{"compound": "gaseous GaHMe2", "method": "PBE0-D3(BJ)", "electric dipole moment [D]": 0.60, "HOMO level [eV]": -7.66, "calculated HOMO-LUMO energy gap [eV]": 6.71, "ZPE [kJ mol⁻¹]": 203.4, "S°(298 K) [J/(mol K)]": 322, "harmonic ν̃ of the most intense IR band [cm-1]": 1936}